Computed values

Chevrel-phase SnMo6Se8, r2SCAN-optimized geometry by DFT-HSE06 -> ρ₀λ product along a (constant mean free path approximation) 77.9 ×10⁻¹⁶ Ω m², c-axis ρ₀λ figure of merit in the constant-mean-free-path approximation 55.3 ×10⁻¹⁶ Ω m², constant-mean-free-path ρλ (harmonic mean over the three principal axes) 68.5 ×10⁻¹⁶ Ω m²
Lu5Ir3 [P63/mcm], r2SCAN structure by DFT-r2SCAN -> ρ₀λ product along a (constant mean free path approximation) 29.1 ×10⁻¹⁶ Ω m², c-axis ρ₀λ figure of merit in the constant-mean-free-path approximation 28.1 ×10⁻¹⁶ Ω m², constant-mean-free-path ρλ (harmonic mean over the three principal axes) 28.8 ×10⁻¹⁶ Ω m²
L12 Ni3Sn [Pm-3m], r2SCAN structure by DFT-r2SCAN -> product of bulk resistivity and electron mean free path, ρ₀λ, for constant mean free path 30.4 ×10⁻¹⁶ Ω m²
Pb2P3O10 [Cm], r2SCAN-optimized geometry with lattice parameters c < a < b by DFT-HSE06 -> constant-mean-free-path ρλ (harmonic mean over the three principal axes) 45.7 ×10⁻¹⁶ Ω m²
Ca2Pd3Ge [R-3m], r2SCAN-optimized geometry by DFT-PBEsol -> ρ₀λ product along a (constant mean free path approximation) 26.6 ×10⁻¹⁶ Ω m², c-axis ρ₀λ figure of merit in the constant-mean-free-path approximation 12.6 ×10⁻¹⁶ Ω m², constant-mean-free-path ρλ (harmonic mean over the three principal axes) 19.4 ×10⁻¹⁶ Ω m²
Li4Sr3Sb4 [Immm], relaxed using the r2SCAN functional, a the shortest axis and c the longest by r²SCAN with spin–orbit coupling (remark: without dispersion, so weakly bound layers or chains may lie too far apart) -> ρ₀λ product along a (constant mean free path approximation) 155 ×10⁻¹⁶ Ω m², ρ₀λ product along b (constant mean free path approximation) 73.3 ×10⁻¹⁶ Ω m², c-axis ρ₀λ figure of merit in the constant-mean-free-path approximation 556 ×10⁻¹⁶ Ω m², constant-mean-free-path ρλ (harmonic mean over the three principal axes) 137 ×10⁻¹⁶ Ω m²
Os2Al3 [I4/mmm] by DFT-HSE06 (remark: not checked against measurements) -> ρ₀λ product along a (constant mean free path approximation) 13.7 ×10⁻¹⁶ Ω m², c-axis ρ₀λ figure of merit in the constant-mean-free-path approximation 43.2 ×10⁻¹⁶ Ω m², product of bulk resistivity and electron mean free path, averaged over current directions, with constant mean free path 17.7 ×10⁻¹⁶ Ω m²
Li2RhGa [F-43m], r2SCAN structure by r²SCAN with spin–orbit coupling -> product of bulk resistivity and electron mean free path, ρ₀λ, for constant mean free path 9.60 ×10⁻¹⁶ Ω m²
La2Ni2In [Pbam], r2SCAN-optimized geometry with lattice parameters c < a < b by DFT-HSE06 -> ρ₀λ product along a (constant mean free path approximation) 34.5 ×10⁻¹⁶ Ω m², ρ₀λ product along b (constant mean free path approximation) 28.0 ×10⁻¹⁶ Ω m², c-axis ρ₀λ figure of merit in the constant-mean-free-path approximation 15.1 ×10⁻¹⁶ Ω m², constant-mean-free-path ρλ (harmonic mean over the three principal axes) 22.9 ×10⁻¹⁶ Ω m²
CsK2 [P63/mmc], r2SCAN structure by r²SCAN with spin–orbit coupling -> ρ₀λ product along a (constant mean free path approximation) 38.0 ×10⁻¹⁶ Ω m², c-axis ρ₀λ figure of merit in the constant-mean-free-path approximation 35.3 ×10⁻¹⁶ Ω m², constant-mean-free-path ρλ (harmonic mean over the three principal axes) 37.1 ×10⁻¹⁶ Ω m²
LuPtSn [P-62m], r2SCAN structure by DFT-HSE06 -> ρ₀λ product along a (constant mean free path approximation) 49.3 ×10⁻¹⁶ Ω m², c-axis ρ₀λ figure of merit in the constant-mean-free-path approximation 14.0 ×10⁻¹⁶ Ω m², constant-mean-free-path ρλ (harmonic mean over the three principal axes) 26.7 ×10⁻¹⁶ Ω m²
La4MgIr [F-43m], r2SCAN-optimized geometry by DFT-r2SCAN -> product of bulk resistivity and electron mean free path, ρ₀λ, for constant mean free path 44.6 ×10⁻¹⁶ Ω m²